DFT results

We ran r2SCAN+rVV10 on Sr2Sn (space group Pnma) and found that its theoretical smallest valence-to-conduction band separation at the same k-point is 0.44 eV.

When Ca6FNSn2 (space group Fm-3m) is calculated with HSE06 hybrid DFT, the theoretical smallest valence-to-conduction band separation at the same k-point is 0.62 eV, the theoretical fundamental gap including spin–orbit effects is 0.50 eV, the density ρ is 3.59 g/cm³ and the decomposition energy (negative if stable) is -41 meV/atom.

When half-Heusler NiSnTi is calculated with HSE06 hybrid DFT, the theoretical smallest valence-to-conduction band separation at the same k-point is 1.59 eV and the theoretical fundamental gap including spin–orbit effects is 0.60 eV.

Measurements on O15Sr5Ta4 (P-3m1) find a band gap of 4.75 eV (hexagonal, powder). We ran HSE06 hybrid DFT on O15Sr5Ta4 (space group P-3m1) and found that its theoretical smallest valence-to-conduction band separation at the same k-point is 4.51 eV.

We ran r2SCAN meta-GGA on ordered Hf0.5Ti0.5O2 (space group P2/c) (ISPIN = 1) and found that its theoretical smallest valence-to-conduction band separation at the same k-point is 3.68 eV.

We ran HSE06 hybrid DFT on Mg3TeSe2 (space group P-3m1) and found that its theoretical smallest valence-to-conduction band separation at the same k-point is 2.15 eV.

When marcasite-type P2Ru (space group Pnnm) is calculated with HSE06 hybrid DFT, the theoretical smallest valence-to-conduction band separation at the same k-point is 1.78 eV.

When Mo3O12Pr2 (space group C2/c) is calculated with HSE06 hybrid DFT (remark: 4f levels left out), the theoretical smallest valence-to-conduction band separation at the same k-point is 5.01 eV.